Calculated properties

β-Si3N4(0001) with 6.0 Si-H and 6.0 NH per 100 Å², etch step (*N)2(*NH)SiH + HF(g) + HF(g) → (*N)2(*NH)SiF + HF(g) + H2(g) (HF replacing H, with a second HF as the proton's relay), in-plane cell area of 1.50 nm²
functional: HSE06-D3(BJ)//r²SCAN+rVV10 with a CCSD(T) cluster correction
remark: not checked against measurements
co-adsorption energy of both molecules before reaction (negative if bound): -0.80 eV
reaction energy (from the separated reactants to the separated products): -1.52 eV
reaction energy (from the separated reactants to the adsorbed products, before desorption): -1.92 eV
desorption energy of both gaseous products: 0.40 eV